Calculated properties

formula & symmetry & functional & result \\
\hline
Ag$_{8}$SeCl$_{6}$ & R$\bar{3}$, #148 & r²SCAN shifted to the HSE06 gap & calculated absorption onset relative to the band gap 0.33 eV; threshold energy for direct absorption of 10 per micrometer 3.29 eV; α$_{direct}$ at λ = 589 nm 2.1 per μm; ideal solar conversion efficiency of a 0.5 micron thick PV cell without phonon-assisted absorption 20.0 % \\
Ba$_{6}$PtIn$_{2}$O & Fm$\bar{3}$m, #225 & r²SCAN & average net Bader charge per Ba atom 1.14 e; average net Bader charge per Pt atom -1.56 e; average net Bader charge per In atom -1.88 e; average net Bader charge per O atom -1.49 e \\